DFT results

When tetragonal Nb2CoB2 (P4/mbm) is calculated with r²SCAN, the shear elastic modulus is 174 GPa, the modulus of elasticity in tension is 425 GPa, the Poisson's ratio (μ) is 0.22, the calculated density is 7.81 g/cm³, the K is 255 GPa and the AU is 0.50. When trigonal Bi3Te2Se (P-3m1) is calculated with r²SCAN+rVV10, the shear elastic modulus is 19.4 GPa, the modulus of elasticity in tension is 48.9 GPa, the Poisson's ratio (μ) is 0.26, the calculated density is 8.01 g/cm³, the K is 31.5 GPa and the AU is 1.9. We ran r²SCAN on hexagonal Cr2RhN (P-6m2) and found that its shear elastic modulus is 126 GPa, its modulus of elasticity in tension is 314 GPa, its Poisson's ratio (μ) is 0.25, its calculated density is 8.20 g/cm³, its K is 206 GPa and its AU is 0.16. When BaCaAuN (Cmcm) is calculated with r²SCAN, the shear elastic modulus is 25.9 GPa, the modulus of elasticity in tension is 66.1 GPa, the Poisson's ratio (μ) is 0.27, the calculated density is 6.80 g/cm³, the K is 46.2 GPa and the AU is 0.67. When RbDy(SO4)2 (Pnna) is calculated with r²SCAN, the shear elastic modulus is 23.7 GPa, the modulus of elasticity in tension is 59.3 GPa, the Poisson's ratio (μ) is 0.25, the calculated density is 4.43 g/cm³, the K is 35.6 GPa and the AU is 1.8. When tetragonal Pt5AuSi (P4/mmm) is calculated with r²SCAN, the shear elastic modulus is 58.0 GPa, the modulus of elasticity in tension is 160 GPa, the Poisson's ratio (μ) is 0.38, the calculated density is 18.1 g/cm³, the K is 227 GPa and the AU is 1.2. When triclinic Ba5In5O12 (P-1) is calculated with r²SCAN, the shear elastic modulus is 41.0 GPa, the modulus of elasticity in tension is 108 GPa, the Poisson's ratio (μ) is 0.32, the calculated density is 6.45 g/cm³, the K is 98.1 GPa and the AU is 0.36. We ran r²SCAN+U on monoclinic MgMnP2O7 (P21/c) and found that its shear elastic modulus is 56.6 GPa, its modulus of elasticity in tension is 146 GPa, its Poisson's ratio (μ) is 0.29, its calculated density is 3.35 g/cm³, its K is 116 GPa and its AU is 0.50. We ran r²SCAN+rVV10 on orthorhombic Ca3TeSe2 (Immm) and found that its shear elastic modulus is 33.1 GPa, its modulus of elasticity in tension is 81.0 GPa, its Poisson's ratio (μ) is 0.22, its calculated density is 4.03 g/cm³, its K is 48.8 GPa and its AU is 0.42. We ran r²SCAN on rhombohedral Sr3LaMg8 (R3m) and found that its shear elastic modulus is 19.2 GPa, its modulus of elasticity in tension is 47.3 GPa, its Poisson's ratio (μ) is 0.23, its calculated density is 2.70 g/cm³, its K is 29.7 GPa and its AU is 0.26. We ran r²SCAN on hexagonal Co2As (P-62m) and found that its shear elastic modulus is 62.5 GPa, its modulus of elasticity in tension is 167 GPa, its Poisson's ratio (μ) is 0.33, its calculated density is 8.81 g/cm³, its K is 165 GPa and its AU is 0.10. When Co2As (phase not stated) is measured, the density is 8.28 g/cm³. When hexagonal TiMoP (P-62m) is calculated with r²SCAN, the shear elastic modulus is 119 GPa, the modulus of elasticity in tension is 302 GPa, the Poisson's ratio (μ) is 0.27, the calculated density is 6.78 g/cm³, the K is 218 GPa and the AU is 0.06. When cubic Ni4InSe8 (F-43m) is calculated with r²SCAN, the shear elastic modulus is 23.8 GPa, the modulus of elasticity in tension is 63.0 GPa, the Poisson's ratio (μ) is 0.33, the calculated density is 5.88 g/cm³, the K is 60.5 GPa and the AU is 0.97. We ran r²SCAN on hexagonal Hf3Al (P63/mmc) and found that its shear elastic modulus is 61.1 GPa, its modulus of elasticity in tension is 155 GPa, its Poisson's ratio (μ) is 0.27, its calculated density is 11.5 g/cm³, its K is 113 GPa and its AU is 0.29. We ran r²SCAN on orthorhombic Zr4AgAuN2 (Amm2) and found that its shear elastic modulus is 77.3 GPa, its modulus of elasticity in tension is 200 GPa, its Poisson's ratio (μ) is 0.30, its calculated density is 8.99 g/cm³, its K is 164 GPa and its AU is 0.73. When BaZnF4 (Cmc21) is calculated with r²SCAN, the shear elastic modulus is 27.4 GPa, the modulus of elasticity in tension is 71.5 GPa, the Poisson's ratio (μ) is 0.31, the calculated density is 5.21 g/cm³, the K is 57.7 GPa and the AU is 0.75. When orthorhombic Mg2RhB6 (Pbam) is calculated with r²SCAN, the shear elastic modulus is 143 GPa, the modulus of elasticity in tension is 344 GPa, the Poisson's ratio (μ) is 0.20, the calculated density is 4.28 g/cm³, the K is 191 GPa and the AU is 0.57. We ran r²SCAN on tetragonal BaScSe2F (P4/mmm) and found that its shear elastic modulus is 41.9 GPa, its modulus of elasticity in tension is 104 GPa, its Poisson's ratio (μ) is 0.24, its calculated density is 4.99 g/cm³, its K is 66.3 GPa and its AU is 0.19. We ran r²SCAN+rVV10 on tetragonal AgMn2SnSe4 (I-42m) and found that its shear elastic modulus is 6.8 GPa, its modulus of elasticity in tension is 19.5 GPa, its Poisson's ratio (μ) is 0.44, its calculated density is 5.04 g/cm³, its K is 49.8 GPa and its AU is 0.86. We ran r²SCAN+rVV10 on orthorhombic BaTeS2 (Imm2) and found that its shear elastic modulus is 11.7 GPa, its modulus of elasticity in tension is 30.7 GPa, its Poisson's ratio (μ) is 0.31, its calculated density is 4.49 g/cm³, its K is 24.8 GPa and its AU is 3.6. We ran r²SCAN on Ti2Co3Zn (P4/mmm) and found that its shear elastic modulus is 87.5 GPa, its modulus of elasticity in tension is 222 GPa, its Poisson's ratio (μ) is 0.27, its calculated density is 7.36 g/cm³, its K is 158 GPa and its AU is 0.25. When hexagonal Y4AuC2Bi (P-6m2) is calculated with r²SCAN, the shear elastic modulus is 45.0 GPa, the modulus of elasticity in tension is 115 GPa, the Poisson's ratio (μ) is 0.28, the calculated density is 7.49 g/cm³, the K is 86.5 GPa and the AU is 0.01. We ran r²SCAN on orthorhombic YMgRh (Pnma) and found that its shear elastic modulus is 31.3 GPa, its modulus of elasticity in tension is 83.7 GPa, its Poisson's ratio (μ) is 0.34, its calculated density is 5.82 g/cm³, its K is 86.2 GPa and its AU is 0.42. When rhombohedral Sc8C3NS4 (R-3m) is calculated with r²SCAN, the shear elastic modulus is 102 GPa, the modulus of elasticity in tension is 244 GPa, the Poisson's ratio (μ) is 0.20, the calculated density is 3.73 g/cm³, the K is 137 GPa and the AU is 0.03. We ran r²SCAN on orthorhombic CuAlTeSe (I212121) and found that its shear elastic modulus is 28.7 GPa, its modulus of elasticity in tension is 74.7 GPa, its Poisson's ratio (μ) is 0.30, its calculated density is 5.05 g/cm³, its K is 62.1 GPa and its AU is 0.73. We ran r²SCAN on rhombohedral Sc3HfPd4 (R-3m) and found that its shear elastic modulus is 40.0 GPa, its modulus of elasticity in tension is 109 GPa, its Poisson's ratio (μ) is 0.36, its calculated density is 8.50 g/cm³, its K is 125 GPa and its AU is 0.03. We ran r²SCAN on orthorhombic Y2Pd2Sn (Immm) and found that its shear elastic modulus is 30.3 GPa, its modulus of elasticity in tension is 82.5 GPa, its Poisson's ratio (μ) is 0.36, its calculated density is 7.69 g/cm³, its K is 98.3 GPa and its AU is 0.93. When Ti3VMo (P21/m) is calculated with r²SCAN, the shear elastic modulus is 52.3 GPa, the modulus of elasticity in tension is 138 GPa, the Poisson's ratio (μ) is 0.32, the calculated density is 5.96 g/cm³, the K is 127 GPa and the AU is 0.05. When monoclinic Ba3Sb2S7 (C2/c) is calculated with r²SCAN+rVV10, the shear elastic modulus is 18.2 GPa, the modulus of elasticity in tension is 45.1 GPa, the Poisson's ratio (μ) is 0.24, the calculated density is 4.21 g/cm³, the K is 28.9 GPa and the AU is 0.26. We ran r²SCAN on tetragonal Sr2MgPd3Zn4 (P-4m2) and found that its shear elastic modulus is 19.1 GPa, its modulus of elasticity in tension is 52.4 GPa, its Poisson's ratio (μ) is 0.37, its calculated density is 6.35 g/cm³, its K is 65.8 GPa and its AU is 1.1. When cubic Ta2VW (Fm-3m) is calculated with r²SCAN, the shear elastic modulus is 86.4 GPa, the modulus of elasticity in tension is 227 GPa, the Poisson's ratio (μ) is 0.31, the calculated density is 14.9 g/cm³, the K is 203 GPa and the AU is 0.01. We ran r²SCAN on cubic Cu2ZnO4 (Fd-3m) and found that its shear elastic modulus is 69.8 GPa, its modulus of elasticity in tension is 186 GPa, its Poisson's ratio (μ) is 0.33, its calculated density is 6.03 g/cm³, its K is 185 GPa and its AU is 0.40.